Calculated properties

HSE06 ΔSCF on r2SCAN+rVV10 geometries gives a Si atom (bonded to 2 H and 2 I, and to 2 O of the surface) of intact adsorbed SiH2I2 on surface-hydroxylated m-ZrO₂(1̄11) (4.5 OH_br/nm²) (surface coverage 0.75 nm⁻²) (remark: not checked against measurements; at best metastable, as a reacted form is lower; a bond of the surface opens) a core-level Si 2p3/2 binding-energy shift (relative to Si bonded to 2 H and 2 I in gaseous SiH2I2) of -1.97 eV. HSE06 ΔSCF on r2SCAN+rVV10 geometries predicts that a Si atom (bonded to 4 H) of intact adsorbed SiH4 on fluorinated monoclinic HfO₂(001) surface with 7.6 bridging F atoms per nm² (surface coverage 0.95 nm⁻²) (remark: not checked against measurements; one of several forms of this termination; the surface is metastable, as it has a lower form) has a core-level Si 2p3/2 binding-energy shift (relative to Si bonded to 4 H in gaseous SiH4) of -0.22 eV. r2SCAN ΔSCF on r2SCAN+rVV10 geometries gives a Si atom (in H8NSi3; bonded to 3 H and N; one of 2 alike) of the adsorbed product of the step N-H* + SiH3(NSi2H6) → N-SiH2(NSi2H6)* + H2 on β-Si₃N₄(0001) termination carrying 6.0 NH₂ + 6.0 NH per nm² (surface coverage 0.67 nm⁻²) (remark: not checked against measurements; the product may have lower forms) a core-level Si 2p3/2 binding-energy shift (relative to Si bonded to 3 H and N in gaseous SiH3(NSi2H6)) of -1.47 eV, an initial-state part of the Si 2p3/2 shift (relative to Si bonded to 3 H and N in gaseous SiH3(NSi2H6)) of -0.56 eV and a final-state (screening) part of the Si 2p3/2 shift (relative to Si bonded to 3 H and N in gaseous SiH3(NSi2H6)) of -0.91 eV. all-electron r2SCAN ΔSCF on r2SCAN+rVV10 geometries predicts that a Si atom (bonded to 3 H and Cl) of gaseous chlorosilane (SiH3Cl) (gas phase, single molecule) has a core-level Si 2p3/2 binding-energy shift (relative to Si bonded to 4 H in gaseous SiH4) of 0.89 eV. r2SCAN ΔSCF on r2SCAN+rVV10 geometries predicts that a Si atom (bonded to N and 3 C) of intact adsorbed SiMe3(NMe2) on clean GaN(101̄0) slab (surface coverage 1.01 nm⁻²) (remark: not checked against measurements; at best metastable, as a reacted form is lower) has a core-level Si 2p3/2 binding-energy shift (relative to Si bonded to N and 3 C in gaseous SiMe3(NMe2)) of 0.32 eV, an initial-state part of the Si 2p3/2 shift (relative to Si bonded to N and 3 C in gaseous SiMe3(NMe2)) of 1.53 eV and a final-state (screening) part of the Si 2p3/2 shift (relative to Si bonded to N and 3 C in gaseous SiMe3(NMe2)) of -1.21 eV. PBEsol ΔSCF on r2SCAN+rVV10 geometries predicts that a Si atom (in C4H12NSi; bonded to 2 H and N, and to O of the surface) of the adsorbed product of the step O-H* + SiH2(NEt2)2 → O-SiH2(NEt2)* + HNEt2 on Si(100)-(2×1), with one OH and one H on each dimer, and every OH on the same side of the row (coverage 0.85 per nm²) (remark: not checked against measurements; the surface is metastable, as it has a lower form; the product may have lower forms) has a core-level Si 2p3/2 binding-energy shift (relative to Si bonded to 2 H and 2 N in gaseous SiH2(NEt2)2) of -0.08 eV. r2SCAN ΔSCF on r2SCAN+rVV10 geometries gives a Si atom (bonded to 3 O and C) of intact adsorbed (3-aminopropyl)triethoxysilane on amorphous SiO₂ with a surface fluorine density of 4.1 nm⁻² (surface coverage 0.69 nm⁻²) (remark: not checked against measurements; one small patch, and a learned potential made the glass; the surface is metastable, as it has a lower form) a core-level Si 2p3/2 binding-energy shift (relative to Si bonded to 3 O and C in gaseous APTES) of 0.72 eV, an initial-state part of the Si 2p3/2 shift (relative to Si bonded to 3 O and C in gaseous APTES) of 1.34 eV and a final-state (screening) part of the Si 2p3/2 shift (relative to Si bonded to 3 O and C in gaseous APTES) of -0.62 eV. all-electron r2SCAN ΔSCF on r2SCAN+rVV10 geometries predicts that a Si atom (bonded to N and 3 C) of gaseous aminotrimethylsilane (SiMe3(NH2)) (gas phase, single molecule) has a core-level Si 2p3/2 binding-energy shift (relative to Si bonded to 4 H in gaseous SiH4) of -1.17 eV.